HI on the 2×1 reconstructed Si(100) surface terminated by one H per dimer atom (non-dissociative adsorption, θ = 0.85 nm⁻²) was studied in ωB97M-V//r2SCAN+rVV10 (remark: not checked against measurements), where its adsorbate binding energy E_b (more negative = stronger binding) equals -0.20 eV.
Within optB88-vdW//rev-vdW-DF2, cyclo-C(CHCH₃)CHCHCHCH_ads at the Ir(211) surface (remark: the same calculation in rev-vdW-DF2 missed its lab check) is found to have an adsorption energy ΔE_ads (exothermic negative) of -3.80 eV and an energy of formation from CH₄(g) and H₂(g) of 4.42 eV.
Within HSE06-D3//r2SCAN+rVV10, CO on am-Al₂O₃ with a surface OH concentration of 7.2×10¹⁴ cm⁻² (non-dissociative adsorption, θ = 0.90 nm⁻²) (remark: not checked against measurements; one small patch, and a learned potential made the glass; the surface is metastable, as it has a lower form) is found to have an adsorbate binding energy E_b (more negative = stronger binding) of -0.37 eV.
Within ωB97M-V//r2SCAN+rVV10, AlMe2(OiPr) adsorbed on bare InP(110) (non-dissociative adsorption, θ = 0.68 nm⁻²) (remark: the same calculation in r2SCAN+rVV10 missed its lab check; counts from the monomer, though the vapour can be largely dimers) is found to have an adsorbate binding energy E_b (more negative = stronger binding) of -1.99 eV.
disilazane adsorbed on α-cristobalite SiO2(101) with 4.9 single silanols per nm² (coverage 0.61 per nm², intact) was studied in r2SCAN+rVV10 (remark: this method missed its lab check), where its adsorbate binding energy E_b (more negative = stronger binding) equals -0.64 eV.
CF₄ adsorbed on TiN(111) with O occupying all sites of the next N layer (non-dissociative adsorption, θ = 1.08 nm⁻²) was studied in vdW-DF2 (remark: not checked against measurements; an idealized termination), where its adsorbate binding energy E_b (more negative = stronger binding) equals -0.20 eV.
octafluorocyclobutane adsorbed on bare monoclinic ZrO2(-111) (non-dissociative adsorption, θ = 0.75 nm⁻²) was studied in RPBE-D3//r2SCAN+rVV10 (remark: not checked against measurements), where its adsorbate binding energy E_b (more negative = stronger binding) equals -0.24 eV.
Within r2SCAN+rVV10, ZnMe2 adsorbed on bare Ru(0001) (non-dissociative adsorption, θ = 0.99 nm⁻²) (remark: this method missed its lab check; at best metastable, as a reacted form is lower in r2SCAN+rVV10) is found to have an adsorbate binding energy E_b (more negative = stronger binding) of -1.48 eV.
Within HSE06-D3//r2SCAN+rVV10, AsH₃ on the 2×1 reconstructed Ge(100) surface terminated by one Cl per dimer atom (non-dissociative adsorption, θ = 0.78 nm⁻²) (remark: not checked against measurements) is found to have an adsorbate binding energy E_b (more negative = stronger binding) of -0.20 eV.
Within optB88-vdW//rev-vdW-DF2, CH₃CH₂CH₃ on Hf/N-terminated HfN(100) (remark: the same calculation in rev-vdW-DF2 missed its lab check; the program warned about an electronic state) is found to have an adsorption energy ΔE_ads (exothermic negative) of -0.48 eV and an energy of formation from CH₄(g) and H₂(g) of 0.85 eV.
CH₃CHNCH₃ on CsCl-structured RuSi(110), mixed Ru/Si termination was studied in rev-vdW-DF2 (remark: this method missed its lab check), where its adsorption energy ΔE_ads (exothermic negative) equals -1.10 eV and its energy of formation from CH₄(g), NH₃(g) and H₂(g) equals 2.36 eV.
SiMe3(NHSiMe3) adsorbed on Mo(110), with half a layer of O in threefold hollows (2×1) (non-dissociative adsorption, θ = 0.89 nm⁻²) was studied in r2SCAN+rVV10 (remark: not checked against measurements), where its adsorbate binding energy E_b (more negative = stronger binding) equals -0.93 eV.
Within rev-vdW-DF2, Al(C2H5)F2 adsorbed on Al/Ni-terminated NiAl(110) (remark: this method missed its lab check) is found to have an adsorption energy ΔE_ads (exothermic negative) of -1.82 eV and a formation energy relative to Al(s), CH₄(g), HF(g) and H₂(g) of -3.08 eV.
aniline adsorbed on chlorinated monoclinic HfO2(-111), with 2.3 terminal Cl and 6.9 bridging Cl per nm² (non-dissociative adsorption, θ = 0.76 nm⁻²) was studied in r2SCAN+rVV10 (remark: not checked against measurements), where its adsorbate binding energy E_b (more negative = stronger binding) equals -0.66 eV.
Within rev-vdW-DF2, acetylacetone (enol) adsorbed on Co(0001), with a full layer of H in fcc hollows (coverage 1.19 per nm², intact) (remark: not checked against measurements) is found to have an adsorbate binding energy E_b (more negative = stronger binding) of -0.55 eV.
trimethyl(pyrrolidino)silane adsorbed on β-Si3N4(0001) with 6.0 F and 6.0 NH per nm² (non-dissociative adsorption, θ = 0.67 nm⁻²) was studied in rev-vdW-DF2//r2SCAN+rVV10 (remark: not checked against measurements), where its adsorbate binding energy E_b (more negative = stronger binding) equals -0.48 eV.
Within RPBE//rev-vdW-DF2, IrF₃ adsorbed on Si-terminated IrSi(011) (axes b < a < c) (remark: the same calculation in rev-vdW-DF2 missed its lab check; some starts fell apart, so it may be short-lived) is found to have an adsorption energy ΔE_ads (exothermic negative) of -4.13 eV and an energy of formation from Ir(s), HF(g) and H₂(g) of 0.79 eV.
Within r2SCAN+rVV10, atomic F adsorbed on GaN(0001), with three F for every four top Ga atoms (adsorbate density 0.95 nm^-2) (remark: not checked against measurements; a self-trapped state could be lower; the gap nearly closes, so it's sensitive to the cell and method; the slab has an unscreened polarization field; a bond of the surface opens) is found to have an adsorbate binding energy E_b (more negative = stronger binding) of -2.89 eV and an adsorption energy referenced to half a gas-phase F₂ molecule of -2.02 eV.
NH₂ on clean CoSi₂(111) with a Si-Co-Si trilayer termination (non-dissociative adsorption, θ = 0.91 nm⁻²) was studied in rev-vdW-DF2 (remark: not checked against measurements), where its adsorbate binding energy E_b (more negative = stronger binding) equals -3.58 eV.
Within r2SCAN+rVV10, NH₃ on OH/H-terminated AlN(10-10), one OH per top Al and one H per top N (non-dissociative adsorption, θ = 1.08 nm⁻²) (remark: not checked against measurements; the surface is metastable, as it has a lower form) is found to have an adsorbate binding energy E_b (more negative = stronger binding) of -0.49 eV.
Within ωB97M-V//r2SCAN+rVV10, O3 adsorbed on a free monolayer of MoS2, with one top S in 16 missing (coverage 0.72 per nm², intact) (remark: not checked against measurements; at best metastable, as a reacted form is lower in r2SCAN+rVV10) is found to have an adsorbate binding energy E_b (more negative = stronger binding) of -2.66 eV.
Al(OEt)3 adsorbed on bare Cu(111) (non-dissociative adsorption, θ = 0.67 nm⁻²) was studied in vdW-DF2 (remark: the same calculation in r2SCAN+rVV10 missed its lab check; counts from the monomer, though the vapour can be largely dimers), where its adsorbate binding energy E_b (more negative = stronger binding) equals -1.01 eV.
Si(OEt)4 adsorbed on bare RuAl(110) (non-dissociative adsorption, θ = 1.00 nm⁻²) was studied in rev-vdW-DF2 (remark: the same calculation in r2SCAN+rVV10 missed its lab check; at best metastable, as a reacted form is lower in r2SCAN+rVV10), where its adsorbate binding energy E_b (more negative = stronger binding) equals -1.90 eV.